Formula, Symmetry, Functional, Result
Na4NiU3N8, C2/m, r2SCAN, electron DOS mass mde 5.2 m_0; effective density of states in the conduction band at 300 K 3e+20 cm^-3; energy separation between the two lowest conduction bands 0.28 eV; hole effective mass mh* 6.2 m_0; hole density-of-states effective mass 13 m_0; 300 K effective density of valence-band states NV 1.2e+21 cm^-3
GdYZn2As2O2, P4mm, r2SCAN, electron DOS mass mde 0.53 m_0; effective density of states in the conduction band at 300 K 9.6e+18 cm^-3; splitting between the lowest CB and the next like-spin CB 0.02 eV; hole effective mass mh* 0.41 m_0; hole density-of-states effective mass 2.6 m_0; 300 K effective density of valence-band states NV 1.1e+20 cm^-3
TiMn2Na2Se6, C2/m, r2SCAN, electron DOS mass mde 5.2 m_0; effective density of states in the conduction band at 300 K 3e+20 cm^-3; splitting between the lowest CB and the next like-spin CB 0.16 eV; hole effective mass mh* 0.91 m_0; hole density-of-states effective mass 3.1 m_0; 300 K effective density of valence-band states NV 1.4e+20 cm^-3
IrCrSrO6, P312, r2SCAN, electron DOS mass mde 4.5 m_0; effective density of states in the conduction band at 300 K 2.4e+20 cm^-3; splitting between the lowest CB and the next like-spin CB 0.00 eV; hole effective mass mh* 4.5 m_0; hole density-of-states effective mass 4.7 m_0; 300 K effective density of valence-band states NV 2.6e+20 cm^-3